Computed values

* L12 Pt3Ag [Pm-3m], Ir substituting for Ag, 1 in 8: r2SCAN+SOC energy of substitution 0.1 eV
* PtTe2 [P-3m1], Ge substituting for Te, 1 in 18: PET-OMat-S (machine-learned potential) energy of substitution 0.4 eV